When a Si atom (bonded to 1 F at 1.58 Å and 3 O at 1.61 Å; bonded to the added F; 5.7 Å into the amorphous SiO2 from the other interface) at a Si dangling bond (backed by three O) with added F (charge 0; 5.6 Å into the amorphous SiO2 from the interface) in a stack of nitrided SiO2 layer on (001)-oriented Si is calculated with HSE06 ΔSCF (remark: atoms' shifts narrowly missed their lab check; one small model of the interface; the frozen core made Si's shifts 12% too large in test molecules; includes this model's interface dipole), the Si 2p binding energy shift with respect to the average in the interior of defect-free silicon is 4.48 eV.